Ru at the Σ5 (310)[001] symmetric tilt grain boundary in fcc Cu, substituting for Cu, 1.24 solute atoms per nm²; DFT (LDA) (remark: the functionals differ on the solute's moment); magnetic moment of the Ru impurity 0.00 μB